Calculated properties

| crystal | system | functional | remark | result |
|---|---|---|---|---|
| H-covered Ge(001)-2×1, with its top layer of Si | band of the scissor of SiH2 bonded to two Ge (2 modes per cell) at the reacting site before the step H* + H* → H2(g) (with both atoms from the first of two neighbouring top atoms that aren't dimerised (SiH-H and SiH-H); each site atom also has an outer H), 2.6 nm² cell | r2SCAN+rVV10 | - | harmonic frequency ω of the band's lowest-frequency mode 897 cm⁻¹; harmonic frequency ω of the band's highest-frequency mode 914 cm⁻¹; harmonic wavenumber ν̃ probed by a surface-normal electric field 914 cm⁻¹; harmonic IR band position for light polarized parallel to the surface 897 cm⁻¹ |
| AlN(10-10), with one NH2 on each top Al and one H on each top N | band of the Al-N stretch of NH2 bonded to Al (mixed with the motion of the slab's own bonds; 2 modes per cell) at the reacting site before the step N-H* + SiMe3(NMe2) → N-SiMe3* + HNMe2, 0.9 nm² cell | r2SCAN+rVV10 | - | harmonic frequency ω of the band's lowest-frequency mode 715 cm⁻¹; harmonic frequency ω of the band's highest-frequency mode 737 cm⁻¹; harmonic wavenumber ν̃ probed by a surface-normal electric field 737 cm⁻¹; harmonic IR band position for light polarized parallel to the surface 730 cm⁻¹ |
| amorphous SiO2 with a surface OH density of 4.1 nm⁻² | band of the N-C stretch of CH2 bonded to C and N (mixed with the N-C stretch of CH3 bonded to N; skeletal bend at Hf bonded to two N and two O; 2 modes per cell) at the reacting site after the step O-H* + O-Hf(NEtMe)3* → (O)2Hf(NEtMe)2* + HNEtMe (earlier: Hf(NEtMe)4 binds at O-H and loses NEtMe as HNEtMe), 1.5 nm² supercell | r2SCAN+rVV10 | such values missed their lab check in r2SCAN+rVV10; one small patch, and a learned potential made the glass; the product may have lower forms | harmonic frequency ω of the band's lowest-frequency mode 1163 cm⁻¹; harmonic frequency ω of the band's highest-frequency mode 1181 cm⁻¹; harmonic wavenumber ν̃ probed by a surface-normal electric field 1180 cm⁻¹; harmonic IR band position for light polarized parallel to the surface 1169 cm⁻¹ |
| Si(100)-(2×1):H,NH2 (one of each per dimer, NH2 at the same end of every dimer in a row) | band of the Si-H stretch of SiH bonded to three Si (4 modes per cell), 1.2 nm² supercell | r2SCAN+rVV10 | - | harmonic frequency ω of the band's lowest-frequency mode 2121 cm⁻¹; harmonic frequency ω of the band's highest-frequency mode 2127 cm⁻¹ |
| hydroxylated monoclinic HfO2(-111) slab carrying 2.3 bridging and 2.3 terminal OH groups per square nanometer | band of the bend of OH bonded to two Hf (the higher in wavenumber of 2 such; 2 modes per cell) at the reacting site before the step O-H* + HfBr4 → O-HfBr3* + HBr, 1.3 nm² supercell | r2SCAN+rVV10 | such values missed their lab check in r2SCAN+rVV10 | harmonic frequency ω of the band's lowest-frequency mode 1080 cm⁻¹; harmonic frequency ω of the band's highest-frequency mode 1089 cm⁻¹ |
| hydroxylated α-Al2O3(0001), with 15.3 bridging OH per nm² | band of the O-H stretch of hydrogen-bonded OH bonded to two Al and Hf (2 modes per cell) at the reacting site before the step O-H* + O-HfCl3* → (O)2HfCl2* + HCl (earlier: HfCl4 binds at O-H and loses Cl as HCl), 1.4 nm² cell | r2SCAN+rVV10 | such values missed their lab check in r2SCAN+rVV10 | harmonic frequency ω of the band's lowest-frequency mode 3372 cm⁻¹; harmonic frequency ω of the band's highest-frequency mode 3402 cm⁻¹ |
| β-Si3N4(0001) with 6.0 NH2 and 6.0 NH per nm² | band of the antisymmetric deformation of SiH3 bonded to N (2 modes per cell) at the reacting site after the step N-H* + SiH3(NiPr2) → N-SiH3* + HNiPr2, 1.5 nm² cell | r2SCAN+rVV10 | such values missed their lab check in r2SCAN+rVV10; the product may have lower forms | harmonic frequency ω of the band's lowest-frequency mode 943 cm⁻¹; harmonic frequency ω of the band's highest-frequency mode 971 cm⁻¹; harmonic wavenumber ν̃ probed by a surface-normal electric field 970 cm⁻¹; harmonic IR band position for light polarized parallel to the surface 947 cm⁻¹ |